Simulation summary

| Formula | Case | Method | Remark | Ti character of the CBM [%] | Minority-spin CBM minus majority-spin CBM [eV] |
|---|---|---|---|---|---|
| hexagonal ZnO (P63mc) with Ti substituting for 6.25% of the Zn atoms (2.6×10²¹ cm⁻³) | periodic array of neutral dopants, at the undoped r2SCAN lattice, no spin-orbit coupling | r2SCAN | not checked against measurements | 1.8 | 0.020 |
| β-Ga<sub>2</sub>O<sub>3</sub> (space group C2/m) doped with 3.2×10²¹ cm⁻³ Ti (8.33% substitution on the Ga sublattice) | periodic array of neutral dopants, site beside 6 O, at the undoped r2SCAN lattice, no spin-orbit coupling | TASK on r2SCAN geometries | not checked against measurements | 2.6 | 0.023 |
| titanium-doped R3m InGaZnO<sub>4</sub> with a dopant concentration of 1.4×10²¹ cm⁻³ (11.1% of the indium sites) | crystal with Ga and Zn in separate layers, periodic array of neutral dopants, at the undoped r2SCAN lattice, no spin-orbit coupling | r2SCAN | not checked against measurements; its carriers are neither clearly free nor bound | 1.4 | 0.014 |